DFT results

At the r²SCAN level, a Zn atom (bonded to 3 O; 3.58 Å from the defect) at interstitial H (charge -1; as a hydroxyl; nearest metals Ga at 2.5 Å, Ga at 2.7 Å, In at 2.7 Å, Ga at 3.3 Å and Zn at 3.3 Å) in InGaZnO$_{4}$ (amorphous, low density, 5.24 g/cm³) (remark: such values missed their lab check; a learned potential made the glass; metals trap two of the electrons, and in HSE06 such forms are almost never as stable as charge +1; includes a lasting rearrangement of the glass) shows a zinc-67 quadrupolar coupling C_Q of 53.9 MHz and an asymmetry η$_{Q}$ of the quadrupole coupling tensor of 0.28.
At the r2SCAN-D4//ωB97X-D3(BJ) level, H atom loss from gaseous GeH$_{3}$(NH$_{2}$) to form GeH$_{2}$(NH$_{2}$) (remark: not checked against measurements) shows a dissociation energy at 0 K of 3.27 eV.
At the r2SCAN+rVV10 level, Pca2₁ HfO$_{2}$ with 3.12% Pb on cation sites, compensated by vacancies on 1.56% of O sites (stress-free, one quasi-random Hf31PbO63 cell, single domain, axis 1 the long one and 3 along the polarization as counted from fluorite) (remark: not checked against measurements) shows an e33 of -1.33 C m⁻², an e31 of -1.59 C m⁻², an e32 of -1.56 C m⁻², an e15 of -0.23 C m⁻² and an e24 of 0.61 C m⁻².
According to RPBE, the bcc W(110) / 3 atomic planes of N-terminated rock-salt TiN(111) / fcc Cu(111) junction (listed from the bottom up, matched at 10:9:12 surface cells, strained by up to 2.2%, each crystal's close-packed rows turned from the last one's by 0° then 29°) (remark: the same calculation in r2SCAN missed its lab check; an idealized interface) has a work of adhesion of the interface between the lower W and the TiN layer of 6.78 J/m^2 and a work of adhesion between the TiN and the upper Cu of 0.94 J/m^2.
According to ωB97M-V//ωB97X-D3(BJ), the gas-phase ion-pair formation e⁻ + iPr-amd → CH3CHNC(CH3)NCH(CH3)2⁺ + CH3⁻ + e⁻ (parent molecule: the neutral radical of the N,N'-diisopropylacetamidinato ligand) (remark: not checked against measurements) has a thermochemical threshold at 0 K of 9.05 eV.
According to B2GP-PLYP-D3(BJ)//ωB97X-D3(BJ), the reaction MoF$_{4}$Cl$_{2}$(g) + e⁻ → MoF$_{4}$Cl⁺(g) + Cl⁻(g) + e⁻ (remark: not checked against measurements) has a thermochemical threshold at 0 K of 8.06 eV.
According to r²SCAN, the Σ5 (210)[001] symmetric tilt grain boundary in fcc Cu (pulled along its normal at 0 K with the lateral lattice held, 30-site bicrystal 3.6 Å across at its narrowest with boundaries 12 Å apart, 450 eV cutoff, strain counted from the clean bicrystal's length) has a distance between the Cu-Cu neighbours that the load stretches most (at the highest stress) of 3.28 Å, a radius of the largest void, to the nearest nucleus (at the highest stress) of 2.3 Å and a largest lateral slip between neighbouring atoms (at the highest stress) of 0.1 Å.
At the r2SCAN+rVV10 level, MoCl$_{5}$ on a-SiO$_{2}$ with 2.1 OSiMe3 and 2.1 OH per nm² (coverage 0.69 per nm², intact) (remark: distant slab atoms move, so it may depend on the cell's size; one small patch, and a learned potential made the glass; the surface is metastable, as it has a lower form) shows a sum of the net atomic Bader charges over the adsorbate of -0.08 e, an E$_{vac}$(after adsorption) − E$_{vac}$(before adsorption) of 0.34 eV and an adsorbate spin magnetic moment from Hirshfeld partitioning (absolute value) of 0.99 Bohr magnetons.
At the r2SCAN ΔSCF level, the H–H complex ($\mathrm{H_{i}}$–$\mathrm{H_{i}}$) in zircon-type HfSiO$_{4}$ (charge -2, atom: Si with 2 H at 1.57 Å and 4 O at 1.73 to 1.76 Å, 1.6 Å from the defect) (remark: such values missed their lab check; the frozen core may make Si's shifts 10 to 20% too large) shows a Si 2p core-level binding energy shift from the defect-free crystal of -1.67 eV, an initial-state term of ΔE$_{B}$(Si 2p) (defective minus perfect crystal) of -1.11 eV and a final-state relaxation contribution to the Si 2p BE shift from the perfect-lattice value of -0.56 eV.
According to a collision-limit estimate on ωB97M-V//PBE0-D3(BJ), the gas-phase reaction MgCl(OtBu) → MgCl + OtBu (remark: not checked against measurements) has a log₁₀ of the upper-bound high-pressure-limit rate coefficient in s⁻¹ at 200 °C of -25.9, a log₁₀ of the upper-bound high-pressure-limit rate coefficient in s⁻¹ at 300 °C of -18.1 and a log₁₀ of the upper-bound high-pressure-limit rate coefficient in s⁻¹ at 400 °C of -12.7.
At the transition-state theory on optB88-vdW//r2SCAN+rVV10 level, the reaction [C4H9O3P]H* + Ru(EtCp)2 → [C4H9O3P]Ru(EtCp)* + EtCpH (Ru(EtCp)2 = bis(ethylcyclopentadienyl)ruthenium) at a full inhibitor layer of butylphosphonic acid (bound by BuPO3H2 + H* → PC4H10O3* + H2; 5.1 per nm²), less one molecule per cell, on Si(100)-(2×1), with one H on each dimer atom (1.18 nm² cell, gas at 10 Pa) (remark: not checked against measurements; a higher saddle may lie on the way; with estimated vibrations) shows an Arrhenius activation energy of the reaction from the adsorbed state at 250 °C of 3.93 eV, a log10(k/s⁻¹) from the adsorbed state at 250 °C of -26.8, a lg(k$_{rev}$/s⁻¹), T = 250 °C of -1.9 and a log10 of the reaction probability per surface collision at 250 °C of -36.4.
At the optB88-vdW//rev-vdW-DF2 level, CHCC adsorbed on Sc/Si-terminated ScSi(010) (axes c < a < b) (remark: the same calculation in rev-vdW-DF2 missed its lab check; the program warned about an electronic state) shows an E$_{f}$ (vs. CH$_{4}$(g), H$_{2}$(g)) of 4.11 eV.
At the r2SCAN + Boltzmann transport with a constant relaxation time level, Rh$_{8}$Ca$_{3}$B$_{6}$ [Fmmm] (r2SCAN structure, axes a < b < c) (remark: this method missed its lab check on Hall coefficients for a constant mean free path) shows a weak-field ordinary Hall coefficient at 295 K with the magnetic field along the a axis of 6.45 ×10⁻¹⁰ m³/C, a normal Hall coefficient at 295 K (low field along b, negative for n-type conduction) of 1.27 ×10⁻¹⁰ m³/C, a low-field ordinary R$_{H}$ (295 K, H ∥ c) of 3.56 ×10⁻¹⁰ m³/C and a direction-averaged ordinary low-field Hall coefficient R$_{H}$ at 295 K (negative for electrons) of 3.76 ×10⁻¹⁰ m³/C.
At the LC-ωPBE-D3(BJ)/SMD//B3LYP-D4 level, Si–N bond cleavage in the silicon oxynitride cluster model Si(OSiH$_{3}$)$_{3}$-NHSiH$_{3}$ by HF together with H$_{3}$O⁺ in aqueous solution (3 further explicit waters, etchant at 1 mol/L, its parts already together, associative path) (remark: this method missed its lab check; ωB97M-V's Si-N barriers are far below those from measured etch rates) shows a Δ‡G at 25 °C (greatest increase from the reactants or any preceding local minimum) of 36.7 kJ/mol and a per-bond log10 TST rate (rate in s⁻¹) for 1 M preassociated etchant at T = 25 °C of 6.4.
According to ωB97M-V//ωB97X-D3(BJ), the gas-phase dissociative ionization e⁻ + RhCp(CO)(OH2) → RhCp(OH2) + CO⁺ + 2 e⁻ (remark: not checked against measurements) has a thermochemical threshold at 0 K of 16.11 eV.
According to optB88-vdW//rev-vdW-DF2, Ru(CH$_{3}$NC(CH$_{2}$)NCH$_{3}$)* → Ru* + CH$_{3}$NC(CH$_{2}$)NCH$_{3}$* on Ru(10$\bar{1}$1) (remark: the same calculation in rev-vdW-DF2 missed its lab check) has an activation energy from the adsorbed reactant of 0.80 eV.
According to harmonic transition-state theory on RPBE//rev-vdW-DF2, the elementary step *Ti(NH$_{2}$)F → *Ti(HF)(NH) on the N/Ti-terminated (100) surface of TiN (remark: probably too high; only an estimate, as no saddle converged; a reactant or product has no intact minimum) has a log10(k$_{f}$/s⁻¹) at 200 °C of -13.6, a log10(k$_{f}$/s⁻¹) at 300 °C of -8.5 and a log10(k$_{f}$/s⁻¹) at 400 °C of -5.0.
According to B3LYP-D4/C-PCM, the first transition state in the aqueous cleavage of the Si-H bond of Si(SiH3)(NH2)(OH)-H (a cluster model of silicon with nitrogen) by OH⁻ (3 further explicit waters, etchant at 1 mol/L, associative path; at this point: Si-O forms and H transfer) has a distance between the central Si and the leaving H of 1.503 Å, an imag. freq. (abs. value) of 142 1/cm, a forming Si–O bond distance of 2.471 Å and an angle between the incoming and leaving groups at the reaction center of 176 deg.
According to HSE, the vacancy–F complex ($\mathrm{V_{Al}}$–$\mathrm{F_{O}}$) in α-Al$_{2}$O$_{3}$ [R$\bar{3}$c] (charge 0, spin 1, about C1 symmetry, nucleus: O with 4 Al at 1.86 to 2.07 Å, 2.28 Å from the atom with the most spin) has a N$_{p}$↑ − N$_{p}$↓ in the atom's PAW sphere of 0.124 electrons.
At the GGA-PBEsol level, Ir [Fm-3m] (in tension along [211], other stresses relaxed) (remark: not checked against measurements; in r2SCAN an instability sets in before the peak) shows an engineering strain corresponding to the ideal tensile strength of 12.5 %.
At the PBE0-D4//rev-vdW-DF2 level, solid Al(NMe3)2Cl2H (molecular crystal, space group Pnma, 4 formula units per primitive cell) (remark: the same calculation in rev-vdW-DF2 missed its lab check on differences between like compounds) shows an energy of sublimation in the static-lattice approximation of 84.8 kJ/mol, a molar enthalpy of sublimation at T = 298 K, taken as the electronic sublimation energy minus 2RT of 79.9 kJ/mol and a dispersion component (D4) of the static energy of sublimation of 83.1 kJ/mol.
According to RPBE//rev-vdW-DF2, AlH(N(CH3)2)2 adsorbed on Al-terminated RuAl(100) (remark: the same calculation in rev-vdW-DF2 missed its lab check on binding energies) has a harmonic-oscillator adsorption free energy at 10 Pa, 200 °C of -0.36 eV, a harmonic-oscillator adsorption free energy at 10 Pa, 300 °C of -0.03 eV and a harmonic-oscillator adsorption free energy at 10 Pa, 400 °C of 0.29 eV.
According to HSE, oxygen vacancy (V_O) close to the interface between amorphous HfO$_{2}$ and amorphous Al$_{2}$O$_{3}$ (0.5 Å into the amorphous Al2O3 from interface 2, at a site bonded to 2 Al + 1 Hf) (remark: one site in one model; this method missed its lab check) has an A$_{iso}$(177Hf) of the atom with the highest spin population, q = -1 of -10.0 MHz.
At the r2SCAN+rVV10 level, Si$_{0.5}$Ge$_{0.5}$(100)-(2×1) with one H per dimer atom, at an adsorbed HF amount of 0.8 nm⁻² (1.23 nm² cell) (remark: a rebuilt layer, which a real surface needn't reach; from a provisional projection; one random arrangement of the alloy) shows a mean ICOHP of the intact back bonds to Ge, Si before the modification (surface Ge bonded to 1 H of the added atoms) of -5.27 eV and a mean ICOHP of the intact back bonds to Ge, Si after the modification (surface Ge bonded to 1 H of the added atoms) of -5.34 eV.